DFT results

1. bare (110)-oriented molybdenum surface, surface Mo atom (bonded to 10 Mo, and to S of the adsorbate; level with the adsorbate-free surface's top heavy atom; one of 4 alike) beside adsorbed atomic S, surface coverage 0.89 nm⁻²: RPBE ΔSCF on r2SCAN+rVV10 geometries BE(Mo 3d5/2) relative to the Fermi edge with single-line experimental calibration 227.79 eV, molybdenum 3d5/2 core-electron binding energy shift (ΔCEBE) from the same level in the substrate -0.11 eV